cubic SnCs2Br6 by HSE06@PBE => calculated band gap 2.36 eV
Al2TeSe (R3m), sheet, 1 layer by HSE06@PBE => calculated band gap 2.20 eV
HfGeO4 (I41/a, #88) by PBE0@PBE => calculated band gap 6.74 eV
hafnium tantalum oxide HfTaO4 (P4/mmm, #123), (101)-oriented surface, 11.5 Å film by PW91 => calculated band gap 0.00 eV